| Compound | Space group | Case | Functional | Remark | Result |
|---|---|---|---|---|---|
| ordered MgCl1.5Br0.5 | P-6m2 | - | DFT-PBEsol | doubtful | hole effective mass (harmonic mean over directions) 2.941 m0 |
| Y2Sc4InGaN8 | Pm | - | DFT-PBEsol | - | hole effective mass (harmonic mean over directions) 0.563 m0; E_mix (ref. YSc2InN4 and YSc2GaN4, both R3m) 9.037 meV per atom |
| Ag3Br2I | I4/mmm | - | PBE+D3 | - | hole effective mass (harmonic mean over directions) 0.390 m0 |
| Ga2InSc3N6 | Cm | - | DFT-r2SCAN | - | hole effective mass (harmonic mean over directions) 0.599 m0 |
| ordered TlGaTe0.5Se1.5 | Fmm2 | - | PW91 | doubtful: the gap is so narrow that the bands may be inverted | hole effective mass (harmonic mean over directions) 0.416 m0 |
| ordered AlAs0.75Sb0.25 | Pmm2 | - | DFT (LDA) | doubtful | hole effective mass (harmonic mean over directions) 0.363 m0 |
| ordered Ga0.2Al0.4In0.4Sb | Cm | - | DFT-r2SCAN | - | hole effective mass (harmonic mean over directions) 0.113 m0; E_mix (ref. GaAl4Sb5 and GaIn4Sb5, both Imm2) 3.157 meV per atom |
| InScYN3 | Imm2 | - | DFT-PBE | - | hole effective mass (harmonic mean over directions) 0.634 m0; polycrystalline shear modulus in the Voigt-Reuss-Hill approximation 96.06 GPa; Hill Young's modulus EH 241.8 GPa; VRH Poisson's ratio 0.258; longitudinal sound speed in the polycrystalline material 6.940 km/s |
| Sn3Rb2CsBr9 | P-3m1 | - | DFT-PBE | - | hole effective mass (harmonic mean over directions) 0.067 m0 |
| P-AuBr | - | 2D sheet, 1L | rev-vdW-DF2 | doubtful | hole effective mass (harmonic mean over directions) 0.529 m0 |
| TiHgN2 | P3m1 | - | GLLB-SC | doubtful | hole effective mass (harmonic mean over directions) 2.130 m0 |
| ZrHf2S6 | C2/m | - | DFT-PBE | - | hole effective mass (harmonic mean over directions) 0.652 m0 |